Computed values

With LDA, we obtain for tetragonal CaZr<sub>2</sub>Ru<sub>2</sub> [I4/mmm] an electronic density of states near the Fermi level (within about 0.2 eV) of 0.649 states/eV per atom.
With r2SCAN, we obtain for tetragonal LaPtSi<sub>3</sub> [I4mm] (on the lattice of LaPtGe3) an electronic density of states near the Fermi level (within about 0.2 eV) of 0.276 states/eV per atom.
Calculations on Ag2CuSbTe4 [I-42m] (+2% uniaxial strain along [100]) with WC yield an electronic density of states near the Fermi level (within about 0.2 eV) of 0.448 states/eV per atom.
With OFR2, we obtain for cubic Ti<sub>2</sub>NiAg [Fm-3m] (on the lattice of Sc2NiAg) an electronic density of states near the Fermi level (within about 0.2 eV) of 1.145 states/eV per atom, an average electron speed at the Fermi level of 2.495 10⁵ m/s, a degree of spin polarisation around E<sub>F</sub> of 24.06 % and a maximum local spin moment of 0.753 Bohr magnetons.
With vdW-DF3-opt1, we obtain for hexagonal Zr<sub>4</sub>SnPN<sub>2</sub> [P-6m2] an electronic density of states near the Fermi level (within about 0.2 eV) of 0.349 states/eV per atom.
With HSE06, we obtain for cubic Nb<sub>6</sub>IrSn [Pm-3] an electronic density of states near the Fermi level (within about 0.2 eV) of 0.770 states/eV per atom.
With HSE06, we obtain for tetragonal BaAu<sub>2</sub>Ga<sub>2</sub> [I4/mmm] (+0.75% uniaxial strain along [001]) an electronic density of states near the Fermi level (within about 0.2 eV) of 0.467 states/eV per atom, a strain-induced change in total energy of 0.135 meV per atom and a uniaxial stress σ (positive in tension) of 0.267 GPa.
With WC, we obtain for cubic AgSn<sub>2</sub> [Fm-3m] (remark: doubtful) an electronic density of states near the Fermi level (within about 0.2 eV) of 0.545 states/eV per atom and an average electron speed at the Fermi level of 10.28 10⁵ m/s.
Calculations on InAl2 [R-3m] with HSE12s yield an electronic density of states near the Fermi level (within about 0.2 eV) of 0.321 states/eV per atom, a polycrystalline shear modulus in the Voigt-Reuss-Hill approximation of 10.80 GPa, a Young's modulus E in the Hill approximation of 30.03 GPa, a single-crystal elastic constant C11 of 68.42 GPa, a single-crystal elastic constant C12 of 42.38 GPa and a single-crystal elastic constant C13 of 31.04 GPa.
Calculations on NbV2Mo [F-43m] with SCAN+rVV10 yield an electronic density of states near the Fermi level (within about 0.2 eV) of 1.302 states/eV per atom and an average electron speed at the Fermi level of 4.310 10⁵ m/s.
With r2SCAN, we obtain for tetragonal Au<sub>2</sub>HgGeTe<sub>4</sub> [I-42m] (-0.5% uniaxial strain along [100]) an electronic density of states near the Fermi level (within about 0.2 eV) of 0.106 states/eV per atom, a strain-induced change in total energy of 0.065 meV per atom and a uniaxial stress σ (positive in tension) of -0.131 GPa.
Calculations on tetragonal Zr<sub>2</sub>Ni<sub>2</sub>GeSi [P4mm] (on the lattice of Nb2Ni2GeSi) with WC yield an electronic density of states near the Fermi level (within about 0.2 eV) of 0.583 states/eV per atom.
With r2SCAN, we obtain for tetragonal BaCa<sub>2</sub>LaAu [P4/mmm] an electronic density of states near the Fermi level (within about 0.2 eV) of 1.009 states/eV per atom, a ħω_p (directional average) of 2.529 eV, a Drude plasma frequency for light polarized in the basal plane of 2.337 eV, an unscreened plasma frequency along c of 2.875 eV, a ρ × λ (directional average) of 24.21 10⁻¹⁶ Ω m² and a ρλ figure of merit for basal-plane transport of 27.73 10⁻¹⁶ Ω m².
With rSCAN, we obtain for tetragonal VNi<sub>6</sub>Bi [P4/mmm] (-3% biaxial strain in the (001) plane) an electronic density of states near the Fermi level (within about 0.2 eV) of 0.716 states/eV per atom.
With vdW-DF-cx, we obtain for tetragonal Zn<sub>2</sub>Cu [P4/nmm] an electronic density of states near the Fermi level (within about 0.2 eV) of 0.215 states/eV per atom.
With rVV10, we obtain for TiZrTaSe6 [P3m1] (-0.75% biaxial strain in the (0001) plane) an electronic density of states near the Fermi level (within about 0.2 eV) of 0.416 states/eV per atom, a strain-induced change in total energy of 0.945 meV per atom and a half-trace of the in-plane stress tensor (compression negative) of -0.966 GPa.
With HSE06, we obtain for AgLaZnIn2 [I4mm] (on the lattice of MgLaZnIn2) an electronic density of states near the Fermi level (within about 0.2 eV) of 0.443 states/eV per atom.
With MS2, we obtain for CdSnSe2 [P4/mmm] (on the lattice of CdPbSe2) an electronic density of states near the Fermi level (within about 0.2 eV) of 0.179 states/eV per atom and an average electron speed at the Fermi level of 7.218 10⁵ m/s.
Calculations on cubic Zr<sub>6</sub>ZnSn [Pm-3] with SG4 yield an electronic density of states near the Fermi level (within about 0.2 eV) of 1.104 states/eV per atom.
Calculations on cubic MgRuPdIn [F-43m] (-2.4% biaxial strain in the (111) plane, other dimensions held) with LDA yield an electronic density of states near the Fermi level (within about 0.2 eV) of 0.375 states/eV per atom, an average electron speed at the Fermi level of 5.995 10⁵ m/s, a strain-induced change in total energy of 23.71 meV per atom and a half-trace of the in-plane stress tensor (compression negative) of -10.66 GPa.
Calculations on rhombohedral Ni<sub>2</sub>Ge<sub>2</sub>STe<sub>3</sub> [R3m] with r2SCAN yield an electronic density of states near the Fermi level (within about 0.2 eV) of 0.394 states/eV per atom.
With r2SCAN, we obtain for trigonal InMnVBr<sub>6</sub> [P312] an electronic density of states near the Fermi level (within about 0.2 eV) of 0.393 states/eV per atom, a degree of spin polarisation around E<sub>F</sub> of 84.10 %, a polycrystalline shear modulus in the Voigt-Reuss-Hill approximation of 11.48 GPa, a Young's modulus E in the Hill approximation of 29.12 GPa, a single-crystal elastic constant C11 of 48.84 GPa and a single-crystal elastic constant C12 of 20.49 GPa.
With r2SCAN+rVV10, we obtain for trigonal TiNbNi<sub>2</sub>Zn<sub>2</sub> [P-3m1] (-1% uniaxial strain along [1-100]) an electronic density of states near the Fermi level (within about 0.2 eV) of 0.411 states/eV per atom, a strain-induced change in total energy of 1.086 meV per atom and a uniaxial stress σ (positive in tension) of -2.570 GPa.
Calculations on trigonal Zr<sub>2</sub>TiVN<sub>4</sub> [P3m1] with vdW-DF3-opt2 yield an electronic density of states near the Fermi level (within about 0.2 eV) of 0.541 states/eV per atom.
With PBEsol, we obtain for tetragonal Pt<sub>5</sub>GaP [P4/mmm] (-4.5% uniaxial strain along [110], other dimensions held) an electronic density of states near the Fermi level (within about 0.2 eV) of 0.181 states/eV per atom, a strain-induced change in total energy of 47.15 meV per atom and a uniaxial stress σ (positive in tension) of -24.50 GPa.
Calculations on trigonal TiVCSi [P-3m1] with r2SCAN yield an electronic density of states near the Fermi level (within about 0.2 eV) of 0.406 states/eV per atom.
Calculations on TiCuCoAl [F-43m] (on the lattice of TiIrCoAl) with HSE06 yield an electronic density of states near the Fermi level (within about 0.2 eV) of 0.320 states/eV per atom, a degree of spin polarisation around E<sub>F</sub> of -37.09 % and a maximum local spin moment of 1.851 Bohr magnetons.
With LDA, we obtain for tetragonal HfTiZn<sub>2</sub> [P4mm] (on the lattice of HfTiAg2) an electronic density of states near the Fermi level (within about 0.2 eV) of 0.834 states/eV per atom and an average electron speed at the Fermi level of 3.154 10⁵ m/s.
Calculations on tetragonal V<sub>2</sub>Mo [I4/mmm] with LDA (VWN) yield an electronic density of states near the Fermi level (within about 0.2 eV) of 1.182 states/eV per atom and an average electron speed at the Fermi level of 4.035 10⁵ m/s.
With PBEsol+SOC, we obtain for tetragonal BeAg₂SnTe₄ [I4̄2m] an electronic density of states near the Fermi level (within about 0.2 eV) of 0.190 states/eV per atom.
Calculations on hexagonal Zr<sub>3</sub>Ir<sub>2</sub>In<sub>3</sub> [P-62m] with MS2 yield an electronic density of states near the Fermi level (within about 0.2 eV) of 0.342 states/eV per atom.
Calculations on monoclinic SrCa<sub>3</sub>Ge<sub>4</sub> [Cm] (+2% uniaxial strain along [100], other dimensions held) with OFR2 yield an electronic density of states near the Fermi level (within about 0.2 eV) of 0.385 states/eV per atom.